{"formula": "Cu4(SO4)Se", "sg": "#198", "xc": "r²SCAN+rVV10", "ρ_calc [g cm⁻³]": 5.05, "E_hull (compound itself excluded from the hull) [meV per atom]": 190, "cohesion energy [eV/atom]": 3.98}